Simulation summary

amorphous indium gallium oxide with an atomic In:Ga ratio of 1:1, O atom (bonded to 2 In and 1 Ga; 3.82 Å from the defect) at interstitial H (charge -1; as a hydroxyl; nearest metals Ga at 2.4 Å, In at 2.7 Å, In at 2.8 Å, Ga at 3.0 Å and Ga at 3.1 Å); DFT (r2SCAN) (remark: not checked against measurements; a learned potential made the glass; it may ionize in a larger cell; metals trap two of the electrons, and in HSE06 such forms are almost never as stable as charge +1; without the cell's charged background, about 0.2 eV higher per unit of positive charge; with the core hole its sign may differ); O 1s binding energy shift in the initial-state approximation, relative to the O mean in the pristine film: -0.27 eV; O 1s binding energy shift in the initial-state approximation, relative to the same atom without the defect: -0.22 eV